First-principles data

With HSE06+D3(BJ), we obtain for KO₄Sr₂Tl₃ [Cm] (remark: doubtful: it includes the strain energy of another functional's geometry) an energy of mixing from SrTl2O2 and SrK2O2 in the R-3m structure of -76.19 meV/atom.